Computed values

F3 V1 (space group Pm-3m) | DFT-HSE06 | net magnetic moment μ 0.5 Bohr magnetons per atom